Within DFT (LDA), carbon-doped t-Hf0.5Zr0.5O2 (P42/nmc), anion-site dopant fraction 3.12%, compensating oxygen-vacancy fraction 3.12% of O sites (zero pressure, one Hf16Zr16C2O60 SQS) (remark: the same calculation in r2SCAN+rVV10 missed its lab check) is found to have an energy difference from the polar Pca2_1 phase, E − E(Pca2_1) of -10.0 meV per formula unit. Cr-doped monoclinic Hf0.5Zr0.5O2 (P21/c) with Cr on 12.5% of cation sites and charge-compensating vacancies on 3.12% of O sites (zero pressure, one Hf14Zr14Cr4O62 SQS) was studied in DFT (LDA) (remark: not checked against measurements), where its energy difference from the polar Pca2_1 phase, E − E(Pca2_1) equals -49.6 meV per formula unit. antipolar orthorhombic (Pbca) Hf0.75Zr0.25O2 with Ge on 6.25% of the cation sites (stress-free, one quasi-random Hf23Zr7Ge2O64 cell) was studied in DFT-r2SCAN (remark: not checked against measurements), where its energy difference from the polar Pca2_1 phase, E − E(Pca2_1) equals 13.6 meV per formula unit. Within DFT-PBEsol, tetragonal (P42/nmc) ZrO2 with Al on 12.5% of the cation sites and compensating vacancies on 3.12% of the O sites, the dopants filling adjacent cation planes in turn normal to the polar phase's a axis (Zr28Al4O62 cell at its equilibrium lattice parameters) (remark: the same calculation in r2SCAN+rVV10 missed its lab check; the polar phase is strongly distorted) is found to have an energy difference from the polar Pca2_1 phase, E − E(Pca2_1) of -11.3 meV per formula unit. Within HSE06 on r2SCAN+rVV10 geometries, Si:Hf0.75Zr0.25O2 in the non-polar Pbcn phase, 3.12% Si on cation sites (zero pressure, one Hf23Zr8SiO64 SQS) (remark: not checked against measurements) is found to have an energy difference from the polar Pca2_1 phase, E − E(Pca2_1) of -4.7 meV per formula unit. the nonpolar orthorhombic Pbcn polymorph of HfO2 at cation fractions of 12.5% Sc and 6.25% W (zero pressure, one Hf26Sc4W2O64 SQS) was studied in DFT-r2SCAN (remark: not checked against measurements), where its energy difference from the polar Pca2_1 phase, E − E(Pca2_1) equals -10.2 meV per formula unit. monoclinic ZrO2 (P21/c) alloyed with Sr and Mo at 6.25% and 6.25% of the metal sites, respectively (zero pressure, one Zr28Sr2Mo2O64 SQS) was studied in DFT-r2SCAN (remark: not checked against measurements), where its energy difference from the polar Pca2_1 phase, E − E(Pca2_1) equals -27.5 meV per formula unit. Within DFT-r2SCAN, non-polar orthorhombic (Pbcn) HfO2 with La on 6.25% of the cation sites and H on 3.12% of the anion sites (stress-free, one quasi-random Hf30La2O62H2 cell) (remark: not checked against measurements) is found to have an energy difference from the polar Pca2_1 phase, E − E(Pca2_1) of 24.7 meV per formula unit. the nonpolar orthorhombic Pbcn polymorph of HfO2 at cation fractions of 6.25% Si and 6.25% Ce (zero pressure, one Hf28Si2Ce2O64 SQS) was studied in DFT-PBEsol (remark: not checked against measurements), where its energy difference from the polar Pca2_1 phase, E − E(Pca2_1) equals 31.2 meV per formula unit. the nonpolar orthorhombic Pbcn polymorph of HfO2 at cation fractions of 6.25% Y and 3.12% W (zero pressure, one Hf29Y2WO64 SQS) was studied in DFT-PBEsol (remark: not checked against measurements), where its energy difference from the polar Pca2_1 phase, E − E(Pca2_1) equals 59.0 meV per formula unit. Within HSE06 on r2SCAN+rVV10 geometries, tetragonal (P42/nmc) Hf0.25Zr0.75O2 with Si on 6.25% of the cation sites (stress-free, one quasi-random Zr23Hf7Si2O64 cell) (remark: the same calculation in r2SCAN+rVV10 missed its lab check; a more distorted form of the stress-free polar phase is lower) is found to have an energy difference from the polar Pca2_1 phase, E − E(Pca2_1) of -31.4 meV per formula unit. non-polar orthorhombic (Pbcn) HfO2 with Se on 1.56% of the anion sites (Hf32O63Se cell at its equilibrium lattice parameters) was studied in DFT-r2SCAN (remark: not checked against measurements), where its energy difference from the polar Pca2_1 phase, E − E(Pca2_1) equals -4.5 meV per formula unit. Within r2SCAN+rVV10, antipolar o-ZrO2 (Pbca) with 3.12% of cation sites occupied by Sr and 3.12% by W (zero pressure, one Zr30SrWO64 SQS) (remark: not checked against measurements) is found to have an energy difference from the polar Pca2_1 phase, E − E(Pca2_1) of -15.9 meV per formula unit. Within HSE06 on r2SCAN+rVV10 geometries, m-HfO2 (space group P21/c) with substitutional La at 3.12% and Y at 3.12% of cation sites plus charge-compensating vacancies at 1.56% of O sites (zero pressure, one Hf30LaYO63 SQS) (remark: not checked against measurements) is found to have an energy difference from the polar Pca2_1 phase, E − E(Pca2_1) of -50.9 meV per formula unit. tetragonal Hf0.5Zr0.5O2 in P42/nmc with Al at 6.25% and Ti at 3.12% of the cation sites and O vacancies at 1.56% of the O sites for charge neutrality (zero pressure, one Zr15Hf14Al2TiO63 SQS) was studied in DFT-PBEsol (remark: the same calculation in r2SCAN+rVV10 missed its lab check; the tetragonal cell is distorted, and is tetragonal only on average), where its energy difference from the polar Pca2_1 phase, E − E(Pca2_1) equals -8.5 meV per formula unit. Ca-doped monoclinic Hf0.25Zr0.75O2 (P21/c) with Ca on 3.12% of cation sites and charge-compensating vacancies on 1.56% of O sites (zero pressure, one Zr24Hf7CaO63 SQS) was studied in r2SCAN+rVV10 (remark: not checked against measurements), where its energy difference from the polar Pca2_1 phase, E − E(Pca2_1) equals -30.5 meV per formula unit. P42/nmc tetragonal Hf0.5Zr0.5O2 containing 12.5% lanthanum and 6.25% tungsten on the metal sites (zero pressure, one Hf13Zr13La4W2O64 SQS) was studied in HSE06 on r2SCAN+rVV10 geometries (remark: the same calculation in r2SCAN+rVV10 missed its lab check; the tetragonal cell is distorted, and is tetragonal only on average), where its energy difference from the polar Pca2_1 phase, E − E(Pca2_1) equals -43.4 meV per formula unit. Within DFT-r2SCAN, Hf0.5Zr0.5O2:Y,H (antipolar Pbca, Y = 3.12% of cations, H = 1.56% of anions) (zero pressure, one Zr16Hf15YO63H SQS) (remark: not checked against measurements) is found to have an energy difference from the polar Pca2_1 phase, E − E(Pca2_1) of -10.0 meV per formula unit. Within DFT-r2SCAN, monoclinic Hf0.5Zr0.5O2 (P21/c) alloyed with Sr and Ta at 3.12% and 6.25% of the metal sites, respectively (zero pressure, one Zr15Hf14Ta2SrO64 SQS) (remark: not checked against measurements) is found to have an energy difference from the polar Pca2_1 phase, E − E(Pca2_1) of -49.5 meV per formula unit. Within DFT-PBEsol, Ho-doped tetragonal (P42/nmc) HfO2 with Ho on 12.5% of cation sites and compensating vacancies on 3.12% of O sites (zero pressure, one Hf28Ho4O62 SQS) (remark: the same calculation in r2SCAN+rVV10 missed its lab check; the tetragonal cell is distorted, and is tetragonal only on average) is found to have an energy difference from the polar Pca2_1 phase, E − E(Pca2_1) of -8.2 meV per formula unit. Within DFT-r2SCAN, antipolar o-HfO2 (Pbca) with 6.25% of cation sites occupied by Y and 3.12% by Mo (zero pressure, one Hf29Y2MoO64 SQS) (remark: not checked against measurements) is found to have an energy difference from the polar Pca2_1 phase, E − E(Pca2_1) of -14.4 meV per formula unit. Within DFT-r2SCAN, tetragonal (P42/nmc) Hf0.5Zr0.5O2 with Al on 3.12% of the cation sites and P on 3.12% of the cation sites (stress-free, one quasi-random Hf15Zr15AlPO64 cell) (remark: the same calculation in r2SCAN+rVV10 missed its lab check; the tetragonal cell is distorted, and is tetragonal only on average) is found to have an energy difference from the polar Pca2_1 phase, E − E(Pca2_1) of -24.4 meV per formula unit. Within HSE06 on r2SCAN+rVV10 geometries, monoclinic HfO2 (P21/c) alloyed with Ca and W at 3.12% and 3.12% of the metal sites, respectively (zero pressure, one Hf30CaWO64 SQS) (remark: not checked against measurements) is found to have an energy difference from the polar Pca2_1 phase, E − E(Pca2_1) of -61.9 meV per formula unit. Within DFT-r2SCAN, antipolar orthorhombic (Pbca) ZrO2 with N on 3.12% of the anion sites and Cl on 3.12% of the anion sites (stress-free, Zr32O60N2Cl2 cell) (remark: not checked against measurements) is found to have an energy difference from the polar Pca2_1 phase, E − E(Pca2_1) of -10.3 meV per formula unit. P42/nmc tetragonal HfO2 containing 12.5% yttrium and 6.25% molybdenum on the metal sites (zero pressure, one Hf26Y4Mo2O64 SQS) was studied in DFT (LDA) (remark: the same calculation in r2SCAN+rVV10 missed its lab check; the tetragonal cell is distorted, and is tetragonal only on average), where its energy difference from the polar Pca2_1 phase, E − E(Pca2_1) equals -9.0 meV per formula unit. Within DFT-r2SCAN, monoclinic Hf0.5Zr0.5O2 (P21/c) alloyed with Ba and Nb at 6.25% and 12.5% of the metal sites, respectively (zero pressure, one Hf13Zr13Nb4Ba2O64 SQS) (remark: not checked against measurements; the monoclinic phase is strongly distorted) is found to have an energy difference from the polar Pca2_1 phase, E − E(Pca2_1) of -65.2 meV per formula unit. Within DFT (LDA), tetragonal ZrO2 in P42/nmc with Y at 3.12% and Gd at 3.12% of the cation sites and O vacancies at 1.56% of the O sites for charge neutrality (zero pressure, one Zr30YGdO63 SQS) (remark: the same calculation in r2SCAN+rVV10 missed its lab check) is found to have an energy difference from the polar Pca2_1 phase, E − E(Pca2_1) of -22.2 meV per formula unit. Within HSE06 on r2SCAN+rVV10 geometries, monoclinic (P21/c) ZrO2 with La on 6.25% of the cation sites and H on 3.12% of the anion sites (stress-free, one quasi-random Zr30La2O62H2 cell) (remark: not checked against measurements) is found to have an energy difference from the polar Pca2_1 phase, E − E(Pca2_1) of -33.5 meV per formula unit. Within r2SCAN+rVV10, non-polar orthorhombic (Pbcn) HfO2 with Sc on 6.25% of the cation sites and W on 3.12% of the cation sites (stress-free, one quasi-random Hf29Sc2WO64 cell) (remark: not checked against measurements) is found to have an energy difference from the polar Pca2_1 phase, E − E(Pca2_1) of 53.4 meV per formula unit. Within HSE06 on r2SCAN+rVV10 geometries, Gd-doped monoclinic Hf0.25Zr0.75O2 (P21/c) with Gd on 12.5% of cation sites and charge-compensating vacancies on 3.12% of O sites (zero pressure, one Zr21Hf7Gd4O62 SQS) (remark: not checked against measurements; the polar phase is strongly distorted; a more distorted form of the stress-free polar phase is lower) is found to have an energy difference from the polar Pca2_1 phase, E − E(Pca2_1) of -59.4 meV per formula unit. the nonpolar orthorhombic Pbcn polymorph of HfO2 at cation fractions of 6.25% Ba and 12.5% Ta (zero pressure, one Hf26Ta4Ba2O64 SQS) was studied in HSE06 on r2SCAN+rVV10 geometries (remark: not checked against measurements), where its energy difference from the polar Pca2_1 phase, E − E(Pca2_1) equals -67.6 meV per formula unit. Within DFT (LDA), Mg:Hf0.75Zr0.25O2 in the antipolar Pbca phase, 3.12 cation% Mg, with compensating V_O on 1.56% of O sites (zero pressure, one Hf23Zr8MgO63 SQS) (remark: not checked against measurements) is found to have an energy difference from the polar Pca2_1 phase, E − E(Pca2_1) of -16.2 meV per formula unit.